Simulation summary

We ran DD-r2SCAN on substitutional oxygen (O_C) in diamond (C) (lowest-energy configuration for each charge state) and found that its minimum principal component of the elastic dipole tensor, charge state +1, Fermi level at the valence band maximum (positive for expansion) is 0.2 eV, its intermediate principal value of the force dipole tensor (elastic dipole, positive for dilation of the crystal) in the +1 charge state, E_F at the valence band top is 0.2 eV and its largest principal value of the elastic dipole tensor in charge state +1 with the Fermi level at the VBM (positive for lattice expansion) is 23.0 eV.